Calculated properties

compound & system & functional & remark & result \\
\hline
H at a subsurface interstitial site of Ir(111) & weakest-bound H at 15.5 atoms/nm² (9/cell), most stable subsurface site at depth ≤ 2.15 Å, others still adsorbed & RPBE on rescaled rev-vdW-DF2 geometries & the same calculation in rev-vdW-DF2 missed its lab check on pure metals & energy relative to the adsorbed state H* 0.99 eV \\
gas-phase reaction [Sn(OMe)2]2 → 2 Sn(OMe)2 & - & a collision-limit estimate on PBE0-D3(BJ) & not checked against measurements & maximum possible log10 k∞ at 200 °C, k∞ in s⁻¹ 1.9; maximum possible log10 k∞ at 300 °C, k∞ in s⁻¹ 5.0; maximum possible log10 k∞ at 400 °C, k∞ in s⁻¹ 7.1 \\